Simulation summary

transition-state theory on optB88-vdW//r2SCAN+rVV10 predicts that the reaction Si-H* + AsH3 → Si-AsH2* + H2 on H/Si(110) (1 H on each first-layer Si) (supercell area 1.25 nm², p_gas = 10 Pa) (remark: not checked against measurements) has a log10 of the rate constant of desorption of the gaseous product in s⁻¹ (250 °C) of 11.9. transition-state theory on r2SCAN+rVV10 predicts that the reaction O-H* + Ru(EtCp)2 → O-Ru(EtCp)* + EtCpH (Ru(EtCp)2 = bis(ethylcyclopentadienyl)ruthenium) at a full inhibitor layer of 3-hexyne (bound by hexyne + H* → C6H11*; 3.0 per nm²), less one molecule per cell, on m-ZrO2(-111) hydroxylated with 4.5 bridging OH nm⁻² (supercell area 1.33 nm², p_gas = 10 Pa) (remark: not checked against measurements; the reference layer relaxed to a lower form; with estimated vibrations) has a log10 of the rate constant of desorption of the gaseous product in s⁻¹ (250 °C) of 9.1 and a log10 of the reaction probability per collision (250 °C) of -21.5. transition-state theory on r2SCAN+rVV10 predicts that the reaction CHO2* + H2O → HCOOH + OH* at a full inhibitor layer of HCOOH (bound by HCOOH + OH* → CHO2* + H2O; 4.1 per nm²) on amorphous SiO2 with 4.1 OH/nm² (supercell area 1.45 nm², p_gas = 10 Pa) (remark: this method missed its lab check on layers' densities and losses; one patch of a glass that a learned potential made; the reference surface relaxed to a lower form; the slab has a lower form) has a log10 of the rate constant of desorption of the gaseous product in s⁻¹ (250 °C) of 12.0 and a log10 of the reaction probability per collision (250 °C) of -2.4. transition-state theory on HSE06-D3(BJ)//r2SCAN+rVV10 gives the reaction Cl* + SiH2Cl2 → H* + SiHCl3 on (2×1)-reconstructed Si0.5Ge0.5(100) with each dimer atom capped by one Cl (supercell area 1.22 nm², p_gas = 10 Pa) (remark: not checked against measurements; one random arrangement of the alloy) a log10 of the rate constant of desorption of the gaseous product in s⁻¹ (250 °C) of 13.0.